| formula | space group | functional | volume-normalized absorption cross section of a small nanosphere in water (400–700 nm) [μm²/μm³] | volume-normalized absorption cross section of a small nanosphere in water (700–1350 nm) [μm²/μm³] |
|---|---|---|---|---|
| Al1 Cu1 | Cm, no. 8 | r²SCAN | 8.0 | 2.9 |
| Ag1 Mg1 Pd2 | P4/mmm, no. 123 | r²SCAN | 20 | 7.4 |